LaMg4Zn2 [P42/mnm] | r2SCAN meta-GGA | quadrupole coupling size (Mg): 1.83 MHz | highest NQR line (Mg): 0.503 MHz | field gradient Vzz (Zn): 1.97 ×10²¹ V/m² | field gradient's asymmetry (Zn): 0.42 | quadrupole coupling size (Zn): 5.80 MHz | highest NQR line (Zn): 1.69 MHz
Na$_{3}$ScPu$_{2}$S$_{6}$ [C2/m, No. 12] | r2SCAN meta-GGA | nearest neighbours (Sc–S): 2.63 Å | nearest neighbours (Pu–S): 2.79 Å | nearest neighbours (Na–S): 2.87 Å
magnesium telluride [P6$_{3}$/m, No. 176] | r2SCAN+rVV10 shifted to the HSE06 gap | refractive index at 589 nm (across c): 2.20 | refractive index at 589 nm (along c): 2.23
Co1 N2 O1 Sr3 [P4/mmm] | r2SCAN meta-GGA | gap slope with pressure: -34.3 meV/GPa | calculated gap slope with log volume: 2.72 eV | calculated least direct gap slope with log volume: 1.18 eV | log moment slope with log volume: 0.15 | hydrostatic bulk modulus: 79.3 GPa